| Crystal | Symmetry | Case | Functional | Remark | Result |
|---|---|---|---|---|---|
| the reaction Al(C2H5)2* + TiCpCl3* → Al(C2H5)2Cl* + TiCpCl2* on Al-terminated Al3Ti(110) | - | - | harmonic transition-state theory on optB88-vdW//rev-vdW-DF2 | the same calculation in rev-vdW-DF2 missed its lab check on barriers | log10 of the reverse rate coefficient in s⁻¹ per surface site at 300 °C, for unit coverages of the reacting species 5.8 |
| polar orthorhombic (Pca21) ZrO2 with Er on 6.25% of the cation sites and compensating vacancies on 1.56% of the O sites | - | (001) film at 0% biaxial strain, one quasi-random Zr30Er2O63 cell | r²SCAN+rVV10 | - | volumetric mass density 6.185 g/cm^3; effective frequency of the polar phonons 299 cm⁻¹ |
| pristine Ru(0001) | - | inhibitor layer of dichlorodimethylsilane (bound by SiMe2Cl2 → SiC2H5Cl2* + ½ H2), surface cell area 1.57 nm² | optB88-vdW//r²SCAN+rVV10 | r2SCAN+rVV10 missed its lab check on layers' densities and losses; a denser layer of further products may form; a molecule has in effect broken | reaction energy per additional molecule on increasing the coverage from 1.9 to 2.5 nm⁻² -0.58 eV |
| antipolar orthorhombic (Pbca) Hf₀.₅Zr₀.₅O₂ with Ge on 6.25% of cation sites and uncompensated O vacancies on 3.12% of O sites | - | fully relaxed, single Hf₁₅Zr₁₅Ge₂O₆₂ SQS | DFT (PBEsol) | not checked against measurements | ΔE relative to the polar Pca2_1 phase -5.2 meV per formula unit |
| Re2C | P63/mmc | r2SCAN structure | r²SCAN+SOC | - | ballistic conductance per unit area across the (0001) plane 0.881 ×10¹⁵ S/m²; ballistic conductance per unit area across the (101̄0) plane 0.504 ×10¹⁵ S/m²; ballistic conductance per unit area across the (112̄0) plane 0.501 ×10¹⁵ S/m²; ballistic conductance per unit area across the (101̄1) plane 0.559 ×10¹⁵ S/m² |
| Br-precovered Mo(110) (6.2 Br per nm²) with adsorbed NH₂ | - | supercell area of 1.12 nm² | r²SCAN+rVV10//rev-vdW-DF2 | the same calculation in rev-vdW-DF2 missed its lab check on clean surfaces | E_f (vs. NH₃(g), H₂(g)) -1.12 eV; ΔE_ads relative to the clean surface (positive = weaker adsorption) 0.18 eV |
| amorphous indium gallium oxide with an atomic In:Ga ratio of 3:1 | - | In atom (with a share of the trapped electrons; neighbours O at 2.17, 2.25, 2.26, 2.28 and 2.42 Å; nearest metal In at 3.11 Å; 3.41 Å from the defect) at interstitial H (charge -1; as a hydroxyl; nearest metals In at 2.5 Å, In at 2.5 Å, In at 2.8 Å, In at 3.0 Å and In at 3.1 Å) | HSE06 on r²SCAN geometries | such values missed their lab check, which had only other elements; a learned potential made the glass; it may ionize in a larger cell; metals trap two of the electrons, and in HSE06 such forms are almost never as stable as charge +1; includes a lasting rearrangement of the glass | C_Q (e²qQ/h) of ¹¹⁵In -182 MHz; quadrupolar asymmetry parameter ηQ 0.74 |
| ion-pair production in the gas phase (e + InH(OH₂) → H₂O⁺ + InH⁻ + e) | - | - | B2GP-PLYP-D3(BJ)//ωB97X-D3(BJ) | not checked against measurements | reaction threshold energy from thermochemistry at 0 K 12.50 eV |